Simulation summary

| compound | space group | system | functional | remark | result |
|---|---|---|---|---|---|
| indium gallium oxide (amorphous, 1 In per 5 Ga) | - | O atom (bonded to 3 Ga; 3.68 Å from the defect) at an O vacancy (charge +2; the missing O was bonded to 1 In and 2 Ga; nearest metals Ga at 2.2 Å, Ga at 2.4 Å, Ga at 2.8 Å, Ga at 2.8 Å and In at 2.9 Å) | DFT (r2SCAN) | not checked against measurements; a learned potential made the glass; without the cell's charged background, about 0.2 eV higher per unit of positive charge; with the core hole its sign may differ | O 1s BE shift (initial state only) vs. mean O BE of the defect-free film -0.14 eV; initial-state chemical shift of the O 1s XPS binding energy from the same atom's defect-free value 0.14 eV |
| borosilicate glass (Si30B8O72 model, Si:B = 15:4) | - | reaction B-O + H2 → B-H + H-O of one molecule with one B-O bond, at one 1.37 Å bond picked for a low transition state, with the attacked B bonded to 3 O, and the leaving O to 1 B and 1 Si at an angle of 125° to the bond, before the molecule comes | r2SCAN+rVV10 | the glass is a bond-switching model | partial charge of the attacked boron from Bader analysis 2.42 e; Bader charge q(O) of the leaving atom -1.63 e |
| hydroxylated wurtzite-phase ZnO(0001) surface, with 5.6 bridging OH per nm² | - | reaction O-H* + BCl3 → O-BCl2* + HCl (first ligand exchange), 1.08 nm² cell | RPBE//r2SCAN+rVV10 | not checked against measurements; includes a rearrangement of the surface; other bonds change too; the polar slab has an unscreened field | adsorption energy prior to reaction (negative values indicate binding) -1.45 eV |
| a bilayer of MoSSe (S-Mo-Se from the bottom) on MoSSe (Se-Mo-S from the bottom) in AbA BcB stacking | - | at -2% biaxial strain, sites lettered from the bottom, anions in capitals | DFT (LDA) | not checked against measurements | VBM relative to the vacuum level above -4.915 eV; energy of the conduction band bottom with the top-side vacuum level set to zero -4.046 eV |
| otherwise H-covered Si(001)-2×1 with rebonded SB steps | - | reaction SnH4(g) → SnH3* + H* (dissociative adsorption) at the two atoms of the upper terrace's last dimer (bare Si and bare Si), 4.73 nm² cell | HSE06-D3(BJ)//r2SCAN+rVV10 | not checked against measurements | adsorption energy prior to reaction, negative for binding -0.50 eV; reaction energy from separated reactants to product -2.67 eV |
| Al(CH3CH(CH2)CH3)3 adsorbed on Al/Sc-terminated Al3Sc(111) precovered with 2.0 (MeCp) per nm² | - | 2.03 nm² cell | r2SCAN+rVV10//rev-vdW-DF2 | the same calculation in rev-vdW-DF2 missed its lab check on clean surfaces; it binds differently on the clean surface | ΔE_ads relative to the clean surface (positive = weaker adsorption) 0.18 eV |
| amorphous InGaZnO4 (cooled at 3 K/ps) | - | Ga atom (bonded to 5 O; 2.13 Å from the defect) at an O vacancy (charge +2; the missing O was bonded to 3 Ga; nearest metals Ga at 1.6 Å, Ga at 2.1 Å, Ga at 2.7 Å, Ga at 2.7 Å and In at 3.2 Å) | DFT (r2SCAN) | not checked against measurements; a learned potential made the glass; includes a lasting rearrangement of the glass; without the cell's charged background, about 0.2 eV higher per unit of positive charge; with the core hole its sign may differ | Ga 1s BE shift (initial state only) vs. mean Ga BE of the defect-free film 0.08 eV; initial-state chemical shift of the Ga 1s XPS binding energy from the same atom's defect-free value -0.01 eV |
| the reactant complex of the gas-phase insertion SiH2I2 + SiHCl → SiH2ClSiHI2 | - | singlet | ωB97X-D3(BJ) | - | entropy change from the isolated reactants at 298 K and 1 bar -153.0 J/(mol K); I–Si bond length (additional bond between the reactants) 2.82 Å; I–Si Mayer BO (additional inter-reactant bond) 0.48; overall charge on the first reactant's atoms by Hirshfeld (stockholder) partitioning 0.21 e |
| thermal ALD of W on W(110) from WOF4, then CH3CH(CH3)OH | - | doses: 10 Pa for 2 s then 100 Pa for 10 s, with 5 s purges | a mean-field microkinetic model on RPBE//rev-vdW-DF2 (worse than guessing on published processes) | this model missed its lab check; saturation is unsure, as dense layers rebuild the surface; etching; that may be false, as this functional puts deposition too far uphill; etching may be this functional's error | net W GPC at 400 °C -0.22 atoms/nm² |
| Ir | Fm-3m | molybdenum impurity atom on the (111) facet, unreconstructed, with the B step (close-packed, with a triangular microfacet), on the vicinal (332) surface with terraces 12.5 Å wide, one Mo per 8.1 Å of step, with Mo attached to the step as an adatom | r2SCAN+rVV10 on rescaled PBEsol geometries | - | Mo magnetic moment 0.0 μ_B |
| (111) surface of germanium with one F atop every top-layer Ge atom | - | etch step (*Ge)2GeF2 + Cl2(g) → (*Ge)GeClF2 + *GeCl (Cl2 breaking the Ge-Ge back bond; once the site has reacted with 1 F2), 1.25 nm² cell | rev-vdW-DF2//r2SCAN+rVV10 | not checked against measurements; an adsorbed atom starts beneath the surface; other bonds change too | reaction energy relative to the separated reactants -1.47 eV |
| P21/c HfO2 co-doped with 12.5% Al and 6.25% Si on the cation sublattice, charge-compensated by vacancies on 3.12% of O sites | - | stress-free, one quasi-random Hf26Al4Si2O62 cell | DFT (PBEsol) | not checked against measurements | relative energy (polar Pca2_1 phase = 0) -83.4 meV per formula unit |